When an antiparallel bilayer of GaSe-type AlS on H-MoTe2 with its upper layer shifted 7/12 of the cell's long diagonal from AbA AccA stacking (sites lettered from the bottom, anions in capitals, strained to a common lattice, AbA BaaB is at 1/3) is calculated with r2SCAN+rVV10 (remark: not checked against measurements), the energy relative to AbA BaaB stacking is 17.73 meV per unit cell, the d_int (distance between the layers' facing atomic planes) is 3.558 Å and the potential step (top vacuum minus bottom vacuum) is 88.5 mV. When an antiparallel bilayer of GaS on H-MoTe2 in AbA AccA stacking (stacking written from the bottom layer up, anion sites capitalized, lattice mismatch fully accommodated by strain) is calculated with r2SCAN+rVV10 (remark: not checked against measurements), the energy relative to AbA BaaB stacking is 70.05 meV per unit cell, the d_int (distance between the layers' facing atomic planes) is 4.028 Å and the potential step (top vacuum minus bottom vacuum) is 22.8 mV. We ran r2SCAN+rVV10 on a bilayer of GaSe-type Ga2SSe (Se-Ga-Ga-S from the bottom) on H-MoTe2 in AbA AccA stacking (stacking written from the bottom layer up, anion sites capitalized, lattice mismatch fully accommodated by strain) (remark: not checked against measurements) and found that its energy relative to AbA BaaB stacking is 71.56 meV per unit cell, its d_int (distance between the layers' facing atomic planes) is 4.071 Å and its potential step (top vacuum minus bottom vacuum) is -201.5 mV.